crystal; space group; system; method; remark; highest phonon wavenumber at q = 0 (without LO–TO splitting) [cm⁻¹]; measured
InAl3P3As; Pmm2, no. 25; +0.75% biaxial strain in the (001) plane; DFT-PBEsol; without LO-TO splitting; 432; -
Hf3NbN4; P-6m2; -; DFT-PBEsol; without LO-TO splitting; 659; -
RuW2N3; Cm, no. 8; -; SevenNet-0 (machine-learned potential); without LO-TO splitting; 561; -
V2Ir3; I4/mmm; -; DFT-PBEsol; without LO-TO splitting; 265; -
Ga3SbN2; Cmc2_1, no. 36; -; DFT-PBEsol; without LO-TO splitting; 578; -
ε-Au3In; -; at 9 GPa; DFT-PBEsol; without LO-TO splitting; 179; -
Pt4SiGe3; Pmm2, no. 25; -; DFT (r2SCAN); without LO-TO splitting; 361; -
tin(IV) oxide; Pbca, no. 61; -; hybrid DFT (HSE06); without LO-TO splitting; 755; SnO2 (rutile, P42/mnm): highest zone-centre phonon = 782 cm⁻¹ (single crystal, B2g, Raman active)
Ca2TeH2; I4/mmm; -; DFT-PBEsol; without LO-TO splitting; 960; -
Zr2MoAu; Fm-3m; +3% biaxial strain in the (001) plane, other dimensions held; DFT-PBEsol; without LO-TO splitting; 183; -
HfS3; P21/m; +2% uniaxial strain along [100]; r²SCAN+D3(BJ); without LO-TO splitting; 535; unstrained HfS3 (P21/m): highest zone-centre phonon = 527 cm⁻¹ (298 K, Ag mode, Raman)
Y3GaInN5; Imm2; -; PET-OMat-S+D3(BJ) (machine-learned potential); without LO-TO splitting; 603; -
MgSbSe2I; C2/m; +1.6% uniaxial strain along [100], other dimensions held; DFT-PBEsol; without LO-TO splitting; 273; -
AuCu2In; I-4m2; -; DFT (r2SCAN); without LO-TO splitting; 174; -
PbAs2S4; R-3m, no. 166; -; rVV10; without LO-TO splitting; 282; -
Na3AuO; Pm-3m; -; MACE-MPA-0 (machine-learned potential); without LO-TO splitting; 297; -